Simulation summary

When PdAg3 (I4/mmm) is calculated with EAM (force field), the volume is 16.3 Å³/atom.

We ran DFT-PBEsol on Mg3Hf2Ru (P4/mmm) and found that its density of states within about 0.2 eV of the Fermi level is 0.883 states/eV per atom, its Drude plasma energy (mean over directions) is 4.065 eV, its Drude plasma energy (in the basal plane) is 4.593 eV, its Drude plasma energy (along c) is 2.715 eV, its resistivity times mean free path, ρλ (mean over directions) is 11.31 10⁻¹⁶ Ω m² and its resistivity times mean free path, ρλ (in the basal plane) is 8.999 10⁻¹⁶ Ω m².

When HfSiW (Pnma, orthorhombic) is calculated with PET-OMat-S (machine-learned potential), the volume is 16.7 Å³/atom.

We ran DFT-r2SCAN on In3Ni2 (P-3m1, trigonal) (+1.6% uniaxial deformation along [11-20]) (remark: without LO-TO splitting) and found that its top optical phonon is 211 cm-1.

We ran DFT-r2SCAN on PTa (I41md, tetragonal) and found that its volume is 15.7 Å³/atom.

When Pd4Si3SnY2 (Amm2, orthorhombic) (fixed Y2Mn4SnSi3 cell) is calculated with PET-OMat-S (machine-learned potential), the lowest optical phonon at the zone centre (negative if imaginary) is 65.85 cm⁻¹.

When InGaAl2N4 (Amm2) (-1.5% biaxial strain in the (001) plane) is calculated with PBEsol on HSE06 bands + SOC, the electron mobility at 300 K (mean over directions) is 996.8 cm²/(V s), the electron mobility at 300 K (in the strained plane, on average) is 1011 cm²/(V s), the electron mobility at 300 K (normal to the strained plane) is 967.8 cm²/(V s), the hole mobility at 300 K (mean over directions) is 70.72 cm²/(V s), the hole mobility at 300 K (in the strained plane, on average) is 84.63 cm²/(V s) and the hole mobility at 300 K (normal to the strained plane) is 42.90 cm²/(V s).

When Cd3HgSTe3 (P3m1, trigonal) is calculated with Stillinger-Weber (force field), the volume is 31.4 Å³/atom.

We ran DFT-r2SCAN on Sn4Te4SeS (P2/m) (remark: doubtful: it includes the strain energy of another functional's geometry) and found that its energy of formation is -0.26 eV/atom.

We ran B3PW91 on HfZrO4 (P-4m2) and found that its computed band gap is 6.23 eV.

We ran DFT-PBEsol on S4TeZn5 (I-4, tetragonal) and found that its hole mass (harmonic mean over directions) is 0.347 m_e, its shear modulus (Hill average) is 32.03 GPa, its Young's modulus (Hill average) is 83.58 GPa, its elastic constant C11 is 106.8 GPa and its elastic constant C12 is 49.15 GPa.

When AlAuLiSc (F-43m, cubic) is calculated with DFT (LDA), the energy of formation is -0.75 eV/atom.